First-principles data

We ran LAK on r2SCAN geometries on an In atom (bonded to 6 O; 2.62 Å from the defect) at two interstitial H from a split H2 (charge 0; as one H on metal and a hydroxyl; the metals nearest to either H are Zn at 1.6 Å, Zn at 2.4 Å, Zn at 2.4 Å, Zn at 2.5 Å and In at 2.6 Å) in a-In-Zn-O (cation ratio In:Zn = 1:2) (remark: such values missed their lab check, which had only other elements; a learned potential made the glass; the sign means little, as η is near 1) and found that its C_Q(¹¹⁵In) is 115 MHz.
We ran HSE06 on r2SCAN geometries on an In atom (bonded to 5 O; 3.74 Å from the defect) at interstitial H (charge -1; as H on metal; nearest metals Zn at 1.7 Å, In at 1.8 Å, Ga at 2.8 Å, In at 3.3 Å and In at 3.4 Å) in amorphous In-Ga-Zn-O (In:Ga:Zn = 4:1:1) (remark: such values missed their lab check, which had only other elements; a learned potential made the glass; usually not the lowest form at this charge) and found that its C_Q(¹¹⁵In) is 128 MHz.
When an In atom (bonded to 5 O; 3.18 Å from the defect) at interstitial H (charge -1; as a hydroxyl; nearest metals In at 2.5 Å, In at 2.7 Å, In at 2.8 Å, Ga at 2.8 Å and Ga at 2.9 Å) in amorphous In-Ga-Zn oxide (In:Ga:Zn = 10:1:1) is calculated with r²SCAN (remark: such values missed their lab check, which had only other elements; a learned potential made the glass; it may ionize in a larger cell; metals trap two of the electrons, and in HSE06 such forms are almost never as stable as charge +1), the C_Q(¹¹⁵In) is -218 MHz and the electric field gradient asymmetry parameter is 0.83.
When an In atom (bonded to 6 O; 3.31 Å from the defect) at interstitial H (charge -1; as a hydroxyl; nearest metals Zn at 2.2 Å, In at 2.3 Å, In at 2.4 Å, In at 2.6 Å and Zn at 2.7 Å) in a-In-Zn-O (cation ratio In:Zn = 2:1) is calculated with LAK on r2SCAN geometries (remark: such values missed their lab check, which had only other elements; a learned potential made the glass; it may ionize in a larger cell; metals trap two of the electrons, and in HSE06 such forms are almost never as stable as charge +1; includes a lasting rearrangement of the glass), the C_Q(¹¹⁵In) is -107 MHz.
We ran r2SCAN with semicore states on an In atom (bonded to 5 O at 2.03 to 2.22 Å) in a-In-Ga-O (cation ratio In:Ga = 2:1) (pristine structure from quench run 6) (remark: such values missed their lab check, which had only other elements; a learned potential made the glass) and found that its C_Q(¹¹⁵In) is -220 MHz.
We ran LAK on r2SCAN geometries on an In atom (bonded to 5 O; 2.33 Å from the defect) at an O vacancy (charge +2; the missing O was bonded to 2 In and 1 Zn; nearest metals Zn at 2.3 Å, In at 2.3 Å, In at 2.8 Å, In at 3.1 Å and In at 3.2 Å) in amorphous In-Ga-Zn oxide (In:Ga:Zn = 2:1:3) (remark: such values missed their lab check, which had only other elements; a learned potential made the glass; the sign means little, as η is near 1) and found that its C_Q(¹¹⁵In) is -193 MHz.
When an In atom (bonded to 5 O; 3.73 Å from the defect) at interstitial H (charge -1; as a hydroxyl; nearest metals In at 2.3 Å, In at 2.4 Å, In at 2.7 Å, In at 2.9 Å and In at 2.9 Å) in a-In-Ga-O (cation ratio In:Ga = 3:1) is calculated with LAK on r2SCAN geometries (remark: such values missed their lab check, which had only other elements; a learned potential made the glass; metals trap two of the electrons, and in HSE06 such forms are almost never as stable as charge +1), the C_Q(¹¹⁵In) is 284 MHz.
When an In atom (with a share of the trapped electrons; neighbours O at 2.19, 2.19, 2.32 and 2.42 Å; nearest metal Ga at 2.59 Å; 1.88 Å from the defect) at an O vacancy (charge 0; the missing O was bonded to 2 In, 1 Ga and 1 Zn; nearest metals In at 1.9 Å, Ga at 2.2 Å, Zn at 2.4 Å, In at 2.8 Å and Ga at 3.5 Å) in amorphous In-Ga-Zn-O (In:Ga:Zn = 2:3:1) is calculated with LAK on r2SCAN geometries (remark: such values missed their lab check, which had only other elements; a learned potential made the glass; the sign means little, as η is near 1), the C_Q(¹¹⁵In) is -234 MHz and the electric field gradient asymmetry parameter is 0.91.
We ran r²SCAN on an In atom (bonded to 5 O; to 6 O without the defect; 2.86 Å from the defect) at interstitial H (charge -1; as a hydroxyl; nearest metals Zn at 2.4 Å, Ga at 2.4 Å, Ga at 2.5 Å, Ga at 2.7 Å and In at 2.9 Å) in amorphous In-Ga-Zn-O (In:Ga:Zn = 3:2:1) (remark: such values missed their lab check, which had only other elements; a learned potential made the glass; metals trap two of the electrons, and in HSE06 such forms are almost never as stable as charge +1; includes a lasting rearrangement of the glass) and found that its C_Q(¹¹⁵In) is -302 MHz and its electric field gradient asymmetry parameter is 0.59.
We ran r²SCAN on an In atom (bonded to 6 O; 3.68 Å from the defect) at an O vacancy holding one H (charge +1; as H on metal; the missing O was bonded to 1 In and 2 Zn; nearest metals Zn at 1.9 Å, Zn at 2.0 Å, In at 2.3 Å, Zn at 2.8 Å and Zn at 3.1 Å) in amorphous In-Ga-Zn oxide (In:Ga:Zn = 5:1:6) (remark: such values missed their lab check, which had only other elements; a learned potential made the glass; includes a lasting rearrangement of the glass) and found that its C_Q(¹¹⁵In) is -82 MHz and its electric field gradient asymmetry parameter is 0.25.
We ran r2SCAN with semicore states on an In atom (bonded to 5 O at 2.03 to 2.32 Å) in amorphous In2O3 (defect-free, quenched sample 7) (remark: such values missed their lab check, which had only other elements; a learned potential made the glass) and found that its C_Q(¹¹⁵In) is -272 MHz.
We ran r²SCAN on an In atom (bonded to 6 O; 3.08 Å from the defect) at interstitial H (charge -1; as a hydroxyl; nearest metals Zn at 2.5 Å, Zn at 2.5 Å, Zn at 2.7 Å, Ga at 2.8 Å and In at 3.1 Å) in amorphous In-Ga-Zn-O (In:Ga:Zn = 1:1:2) (remark: such values missed their lab check, which had only other elements; a learned potential made the glass; it may ionize in a larger cell; metals trap two of the electrons, and in HSE06 such forms are almost never as stable as charge +1; includes a lasting rearrangement of the glass) and found that its C_Q(¹¹⁵In) is 155 MHz and its electric field gradient asymmetry parameter is 0.64.